Simulation summary

| Compound | Symmetry | Case | Functional | Remark | Result |
|---|---|---|---|---|---|
| InGaZnO4 | P2/m, monoclinic | (V_O–V_Zn) defect complex, Ga and Zn ordered in rows, charge +1, spin 1/2, on the O site with 2 Ga and 2 Zn at a mean 1.99 Å, about C1 symmetry, nucleus: O with 2 Ga at 1.84 Å and 1 Zn at 2.20 Å, 3.01 Å from the atom with the most spin | HSE06 hybrid DFT | - | p-projected spin magnetization within the atom's PAW sphere 0.040 electrons |
| perovskite PbTiO3 | - | (001) film at -1% biaxial strain, space group Cm, pseudocubic axes a ≤ b, single domain at 0 K and fixed strain | DFT (PBEsol) | the same calculation in r2SCAN+rVV10 missed its lab check; functionals disagree over twofold along one direction; functionals give different space groups; the cell is polar, so this may be a frozen ferroelectric's response | static relative permittivity εr (lowest principal value) 37.0; middle principal value of the diagonalised static permittivity tensor 299; largest principal component of the total (electronic + ionic) static dielectric tensor 329 |
| gaseous AsI | - | - | PBE0-D3(BJ) | - | molecular dipole moment 0.66 D; HOMO energy, E_HOMO -6.55 eV; calculated H-L gap 3.51 eV; E_ZPVE 1.6 kJ/mol; S⦵(298 K) 266 J/(mol K); harmonic frequency of the mode with the highest IR intensity 261 cm^-1 |
| reaction RhCl(PF3)2(g) + 1/2 H2O2(g) → Rh(s) + 2 PF3(g) + 1/2 O2(g) + HCl(g) | - | - | optB88-vdW//rev-vdW-DF2 | this method missed its lab check, putting depositions too far uphill | reaction energy without zero-point or thermal corrections 0.62 eV; free energy change of the reaction at 200 °C, 1 bar of each gas -0.92 eV; free energy change of the reaction at 300 °C, 1 bar of each gas -1.20 eV; free energy change of the reaction at 400 °C, 1 bar of each gas -1.47 eV |
| Ti at the symmetric (11-21)[1-100] tilt GB in Ru (hcp) | - | substituting for Ru, 2.39 solute atoms per nm² | PBEsol + Landauer transport | the same calculation in r2SCAN missed its lab check on pure metals' clean boundaries; may not be converged | segregation-induced change in GB specific resistance 0.113 fΩ m²; resistance–area product (RA) 0.511 fΩ m²; average probability of electron reflection 44.3 %; Landauer conductance per unit area 0.8683 ×10¹⁵ S/m² |
| bare NiAl(110) surface | - | surface Al atom (bonded to 6 Ni and 4 Al, and to O of the adsorbate; level with the adsorbate-free surface's top heavy atom; one of 2 alike) beside reacted H2O2 (split into 2 × OH (on Al and Ni)), coverage 1.08 per nm² | PBEsol ΔSCF on r2SCAN+rVV10 geometries | its lab check passed, but had no case like this; other products may be lower | Al 2p3/2 relative binding energy (substrate line set to zero) 0.47 eV |
| free pair of neutral yttrium and barium atoms | - | lowest electronic state found, relative to the separate atoms | scalar-relativistic MP2 | not checked against measurements | interatomic potential at 0.8 Å 636.1 eV; interatomic potential at 0.9 Å 411.6 eV; interatomic potential at 1 Å 277.8 eV; interatomic potential at 1.1 Å 191.6 eV; interatomic potential at 1.2 Å 132.9 eV; interatomic potential at 1.3 Å 93.19 eV |
| the (21-33) twin boundary in hcp Os | - | - | DFT (PBEsol) | not checked against measurements | work of separation per unit area 5.95 J m-2 |
| 4H-SiC | - | point defect Co_Si, 4H polytype, charge -2, spin 3/2, on the hexagonal site of Si, about C3v symmetry, nucleus: C with 3 Si at 1.82 Å and 1 Co at 2.03 Å, 2.03 Å from the atom with the most spin | r2SCAN on HSE06 geometries | in a test radical the isotropic part was over 25% off the all-electron value | ¹³C isotropic hyperfine parameter a_iso 3.94 MHz; dipolar ¹³C hyperfine coupling constant T (A∥ = a_iso + 2T) 2.26 MHz |
| α-cristobalite SiO2(101) with 4.9 single Si-OH groups per nm² | - | reaction O-H* + SiMe3(NMe2) → O-SiMe2(NMe2)* + CH4 (first ligand exchange), 1.63 nm² cell | ωB97M-V//r2SCAN+rVV10 | r2SCAN+rVV10 missed its lab check on barriers; a higher saddle may lie on the way | energy barrier measured from the adsorbed state 2.06 eV; energy of the transition state above the separated reactants 1.13 eV; activation energy of the reverse reaction starting from the adsorbed products 3.12 eV |
| CH2C(C)O* dissociation to CHC(C)O* + H* at the (110) surface of molybdenum | - | - | rev-vdW-DF2 | not checked against measurements | reaction energy E_rxn, non-interacting separate adsorbates 0.09 eV |
| corundum (Al2O3) | - | point defect Cu_Al, charge 0, spin 1, about C3 symmetry, nucleus: O with 3 Al at 1.86 to 1.97 Å and 1 Cu at 2.00 Å, 2.0 Å from the atom with the most spin, mean of 3 alike | HSE06 hybrid DFT | - | isotropic hyperfine interaction with the oxygen-17 nucleus -24.9 MHz; ¹⁷O axial hyperfine parameter b with A∥ = a + 2b -13.5 MHz; ¹⁷O quadrupole coupling constant 2.88 MHz; quadrupolar asymmetry parameter ηQ 0.84; atomic spin population (Voronoi partitioning) 0.145 electrons; s-orbital spin population in the atom's PAW sphere 0.007 electrons |
| slab model of the antipolar orthorhombic Pbca HfO2 (010) surface (free-standing, 4 cation layers) | - | indexed on a 10.0 × 5.2 × 5.0 Å cell, bare | r2SCAN+rVV10 | the same calculation in HSE06 missed its lab check; it may have no barrier to the lower form; only metastable; the k-mesh can miss a band edge | ionization energy from the bulk VBM averaged over both surfaces 9.23 eV |
| gas-phase reaction [Sb(OH)3]2 → 2 Sb(OH)3 | - | - | PBE0-D3(BJ) | not checked against measurements | enthalpy of dissociation at 298 K 66.5 kJ/mol; reaction entropy change at 298 K, 1 bar 213 J/(mol K) |
| Ru(EtCp)2 adsorbed on Si0.5Ge0.5(100), with OH on each dimer's Si and H on its Ge, on alternate sides of the row | - | coverage 0.82 per nm², intact | ωB97M-V//r2SCAN+rVV10 | not checked against measurements; one random arrangement of the alloy | electronic adsorption energy ΔE_ads, exothermic negative -1.02 eV |
| the gas-phase ligand exchange Nb(CH3)3Cl2 + BH3 → NbH(CH3)3Cl + BH2Cl | - | - | collision-limit rate theory on PBE0-D3(BJ)//ωB97X-D3(BJ) | not checked against measurements; no saddle was found, and the real rate may be far lower; the pair may be trapped as a complex | upper bound on log10(k∞/cm³ molecule⁻¹ s⁻¹) at 100 °C -16.9; upper bound on log10(k∞/cm³ molecule⁻¹ s⁻¹) at 200 °C -14.9; upper bound on log10(k∞/cm³ molecule⁻¹ s⁻¹) at 300 °C -13.6; upper bound on log10(k∞/cm³ molecule⁻¹ s⁻¹) at 400 °C -12.6 |
| ordered PbZr0.5Ti0.5O3 | R3m, rhombohedral | point defect Ta_i | HSE06 hybrid DFT | the guest may have taken a host atom's site; this charge state isn't settled | d_min(Ta–O), q = +5 1.91 Å; d_min(Ta–O), q = +4 1.91 Å; d_min(Ta–O), q = +3 1.90 Å |
| diamond (C) | - | (Ge_C–O_C) defect complex, in its lowest form at each charge | HSE06 hybrid DFT | - | V_rel (q = +1, EF = VBM) 12.8 Å^3; relaxation volume in charge state +1 with the Fermi level at the conduction band minimum 13.6 Å^3; minimum dE_f/dε over defect orientations for biaxial tensile strain in the (001) plane, q = +1, EF at the VBM -717 meV/%; biaxial strain coefficient of the defect formation energy ((001) plane, tensile positive), highest value over all orientations, charge state +1, Fermi energy at the valence-band edge -547 meV/%; strain derivative of the defect formation energy for uniaxial stress along [110] (tensile strain positive), charge state +1, EF at the VBM, minimum over defect orientations -458 meV/%; strain coefficient of the formation energy (tension positive) for uniaxial loading along [110] with free lateral relaxation, most positive over orientations, charge +1, Fermi level at EV -252 meV/% |
| dissociation of SiI2N(C(CH3)(NCH(CH3)2))(CH(CH3)2)* into iPr-amd* and SiI2* on Si-terminated CoSi2(111) | - | iPr-amd: N,N'-diisopropylacetamidinate | rev-vdW-DF2 | - | TS N···Si distance (bond cleavage) 2.38 Å; imaginary frequency of the transition state (magnitude, rigid slab) 101 cm^-1; net Bader charge on the adsorbate in the activated complex -0.47 e; ΔE_ZPE‡ for the forward reaction -0.04 eV |
| Ni/Si-terminated NiSi(111) with adsorbed SiHN(CH3)2 | - | - | RPBE//rev-vdW-DF2 | the same calculation in rev-vdW-DF2 missed its lab check | formation energy with CH4(g), NH3(g), SiH4(g) and H2(g) as reference species 1.56 eV |
| indium zinc oxide (amorphous, 2 In per 1 Zn) | - | In atom (bonded to 6 O; 3.80 Å from the defect) at an O vacancy (charge 0; the missing O was bonded to 3 In; nearest metals In at 1.7 Å, In at 1.8 Å, In at 2.8 Å, In at 3.3 Å and In at 3.7 Å) | LAK on r2SCAN geometries | such values missed their lab check, which had only other elements; a learned potential made the glass | ¹¹⁵In nuclear quadrupole coupling constant (C_Q) 132 MHz |
| bixbyite In2O3 | - | point defect Fe_In, S6-symmetric In site, neutral, 5 unpaired electrons, 1e20 defects/cm³ | r2SCAN + T-matrix and Boltzmann transport | this method missed its lab check; leaves out scattering by the defect's spin or reorientation | ⟨τph-def⁻¹⟩ at 0.5 THz (mass difference only) 0.0041 ns⁻¹; ⟨τph-def⁻¹⟩ at 1 THz (mass difference only) 0.062 ns⁻¹; ⟨τph-def⁻¹⟩ at 1.5 THz (mass difference only) 0.32 ns⁻¹; ⟨τph-def⁻¹⟩ at 2 THz (mass difference only) 1.1 ns⁻¹; ⟨τph-def⁻¹⟩ at 3 THz (mass difference only) 10 ns⁻¹; ⟨τph-def⁻¹⟩ at 4 THz (mass difference only) 23 ns⁻¹ |
| ionizing electron–RuO(OH)2 collision producing RuO(OH) + OH⁺ + 2e in the gas phase | - | - | CCSD(T)//ωB97X-D3(BJ) | not checked against measurements; some of this molecule's thresholds have a large triples correction; a ground state's spin is unsure | 0 K thermochemical threshold energy 16.23 eV |
| N occupying the oxygen site in amorphous 3:1:2 In-Ga-Zn oxide | - | at an O site originally bonded to Ga at 1.85 Å, Zn at 2.02 Å, Zn at 2.05 Å, In at 2.11 Å | HSE06 (relaxed in HSE06) | a learned potential made the glass; not checked against measurements, and a related check on crystals missed; the RPA puts such levels lower in energy; one site in one model; includes a lasting rearrangement of the glass | transition level (+/-) below Ec 0.47 eV |
| gas-phase negative-ion formation process CoH + e⁻ → H⁻ + Co | - | - | PBE0-D3(BJ)//ωB97X-D3(BJ) | not checked against measurements | 0 K thermochemical threshold energy 1.91 eV |
| the reaction Al(CH3)3Cl* → Al(CH3)2Cl* + CH3* on W(110) | - | - | rev-vdW-DF2 | the barrier may be far too high, as the path may not begin at the reactant's lowest pose; the path may not begin at the reactant's pose | TS Al···C distance (bond cleavage) 2.59 Å; imaginary frequency of the transition state (magnitude, rigid slab) 100 cm^-1; net Bader charge on the adsorbate in the activated complex -0.55 e; ΔE_ZPE‡ for the forward reaction 0.00 eV |
| argutite (GeO2) | - | point defect Sb_Ge, charge +1 | HSE06 hybrid DFT | - | radial distance R of the 4 nearest O atoms from Sb 1.94 Å; Sb–O stretching force constant for the 4 nearest O neighbors 15.5 eV/Å²; antimony–oxygen separation for the 5th to 6th closest neighbouring oxygen atoms 1.95 Å; Sb–O stretching force constant for the 5th to 6th nearest O atoms 13.1 eV/Å² |
| Ru single atom on pristine 1T-phase HfSe2 monolayer, free-standing | - | - | r2SCAN+rVV10 | not checked against measurements; assumes that the spin changes freely | Eb for penetration through the sheet, from the landing site 1.73 eV |
| amorphous multicomponent oxide with In, Ga and Zn cations in a mole ratio of 1:1:2 | - | O atom (bonded to 1 Ga and 2 Zn; 3.14 Å from the defect) at an O vacancy holding one H (charge +1; as H on metal; the missing O was bonded to 2 Ga and 1 Zn; nearest metals Ga at 1.8 Å, Ga at 2.1 Å, Ga at 3.2 Å, Zn at 3.4 Å and Zn at 3.4 Å) | r2SCAN meta-GGA | such values missed their lab check; a learned potential made the glass; includes a lasting rearrangement of the glass | ¹⁷O QCC (C_Q) 5.94 MHz; ηQ 0.82 |
| gas-phase reaction BMe3(NH3) → BMe3 + NH3 | - | - | CCSD(T)//PBE0-D3(BJ) | - | reaction enthalpy for bond cleavage at 298 K 60.0 kJ/mol |
| β-Si3N4(0001) with 6.0 F and 6.0 NH per nm² | - | surface Si atom (bonded to F and 3 N; 1.3 Å below the surface's top heavy atom; one of 9 alike) | r2SCAN+rVV10 | - | d(Si–F) 1.59 Å; shortest Si–N bond length 1.69 Å; length of the longest silicon–nitrogen bond 1.72 Å |
| CH3CH2CH* dissociation to CH3CH2C* + H* at the (211) surface of iridium | - | - | rev-vdW-DF2 | - | TS C···H distance (bond cleavage) 1.40 Å; imaginary frequency of the transition state (magnitude, rigid slab) 568 cm^-1; net Bader charge on the adsorbate in the activated complex -0.13 e; ΔE_ZPE‡ for the forward reaction -0.12 eV |